DFT results

magnesium oxide, substitutional Co impurity at the Mg site (Co(Mg)), charge 0, spin 3/2, about D2h symmetry, nucleus: Co with 6 O at 2.12 to 2.13 Å, part of the defect and with the most spin by r2SCAN on HSE06 geometries (remark: not checked against measurements) -> e²Qq/h (⁵⁹Co) -111 MHz